DFT results

r2SCAN run on OsAl (Pm-3m), La migration by the vacancy mechanism, on Al's site, paired with a vacancy of Al finished: Bader charge of La (at the transition state) = 0.83 e, magnetic moment of La (at the transition state) = 0 μB, relaxation volume (at the transition state) = 14.7 Å³, shortest La-Os distance (at the transition state) = 2.64 Å, shortest La-Al distance (at the transition state) = 3.08 Å
r2SCAN run on rhodium aluminide (RhAl) (Pm-3m, No. 221), lanthanum incorporated on the rhodium sublattice finished: Bader charge of La = 0.76 e, magnetic moment of La = 0 μB, relaxation volume = 23.0 Å³, shortest La-Al distance = 2.82 Å, shortest La-Rh distance = 2.98 Å